{"compound": "RuOsAu3Al3", "space_group": "No. 99", "method": "DFT-r2SCAN", "resistivity at 300 K of a square wire 8 nm wide in r2SCAN [μΩ cm]": 16.6}